With B3LYP-D4/C-PCM, we obtain for the first intermediate in the aqueous cleavage of the Hf-O bond of Hf(OH)F2-OHf(OH)3 (a cluster model of HfO2) by H2O2 (keeping its O-O bond) (3 further explicit waters, etchant at 1 mol/L, a path on which the metal first binds the new group; at this point: with the bond whole and a new group other than water on the metal) a length of the Hf–O bond to the leaving group of 2.165 Å.